Simulation summary

a-In-Ga-O (cation ratio In:Ga = 1:5), O atom (bonded to 1 In and 3 Ga; to 3 Ga without the defect; 2.55 Å from the defect) at an O vacancy holding two H (charge 0; as two H on metals; the missing O was bonded to 1 In and 2 Ga; nearest metals Ga at 2.0 Å, In at 2.0 Å, Ga at 2.4 Å, Ga at 3.0 Å and Ga at 3.2 Å)
functional: r²SCAN
remark: such values missed their lab check; a learned potential made the glass
quadrupole coupling C_Q of ¹⁷O: 1.91 MHz
field-gradient asymmetry η: 0.41

amorphous In-Zn oxide (In:Zn = 1:2), O atom (bonded to 2 In and 2 Zn; to 3 In and 2 Zn without the defect; 3.07 Å from the defect) at an O vacancy (charge 0; the missing O was bonded to 2 In and 1 Zn; nearest metals In at 1.6 Å, Zn at 1.6 Å, In at 2.1 Å, Zn at 2.9 Å and Zn at 3.2 Å)
functional: HSE06 on r2SCAN geometries
remark: such values missed their lab check; a learned potential made the glass
quadrupole coupling C_Q of ¹⁷O: -1.91 MHz

a-In-Ga-O (cation ratio In:Ga = 3:1), O atom (bonded to 3 In at 2.05 to 2.12 Å), pristine, quenched model 8
functional: r²SCAN
remark: such values missed their lab check; a learned potential made the glass
quadrupole coupling C_Q of ¹⁷O: 5.40 MHz
field-gradient asymmetry η: 0.54

amorphous phase of In-Ga-Zn-O with 10:1:1 cation stoichiometry, O atom (bonded to 2 In and 1 Ga at 1.86 to 2.12 Å), pristine, quenched model 7
functional: HSE06 on r2SCAN geometries
remark: such values missed their lab check; a learned potential made the glass
quadrupole coupling C_Q of ¹⁷O: 6.32 MHz

a-In-Ga-O (cation ratio In:Ga = 1:2), O atom (bonded to 3 Ga; 3.66 Å from the defect) (the lower in coupling of 2 such) at interstitial H (charge -1; as a hydroxyl; nearest metals Ga at 2.4 Å, Ga at 2.4 Å, Ga at 2.5 Å, Ga at 2.7 Å and In at 2.9 Å)
functional: HSE06 on r2SCAN geometries
remark: such values missed their lab check; a learned potential made the glass; metals trap two of the electrons, and in HSE06 such forms are almost never as stable as charge +1; includes a lasting rearrangement of the glass
quadrupole coupling C_Q of ¹⁷O: 5.08 MHz

amorphous In-Zn oxide (In:Zn = 2:1), O atom (bonded to 4 In; 2.93 Å from the defect) at an O vacancy holding two H (charge +2; as one H on metal and a hydroxyl; the missing O was bonded to 4 In; nearest metals In at 1.9 Å, In at 2.4 Å, In at 2.5 Å, In at 2.9 Å and Zn at 3.5 Å)
functional: HSE06 on r2SCAN geometries
remark: such values missed their lab check; a learned potential made the glass
quadrupole coupling C_Q of ¹⁷O: 2.67 MHz

amorphous Ga-Zn oxide (Ga:Zn = 1:2), O atom (bonded to 2 Ga and 1 Zn; 3.86 Å from the defect) at interstitial H (charge -1; as H on metal; nearest metals Zn at 1.6 Å, Zn at 1.7 Å, Ga at 2.7 Å, Zn at 3.0 Å and Ga at 3.5 Å)
functional: r²SCAN
remark: such values missed their lab check; a learned potential made the glass; usually not the lowest form at this charge; includes a lasting rearrangement of the glass
quadrupole coupling C_Q of ¹⁷O: 4.39 MHz
field-gradient asymmetry η: 0.79

a-Ga-Zn-O (cation ratio Ga:Zn = 5:1), O atom (bonded to 2 Ga and 1 Zn; 3.68 Å from the defect) at interstitial H (charge -1; as a hydroxyl; nearest metals Zn at 2.5 Å, Ga at 2.5 Å, Ga at 2.5 Å, Ga at 2.6 Å and Ga at 2.8 Å)
functional: HSE06 on r2SCAN geometries
remark: such values missed their lab check; a learned potential made the glass; metals trap two of the electrons; includes a lasting rearrangement of the glass
quadrupole coupling C_Q of ¹⁷O: 6.45 MHz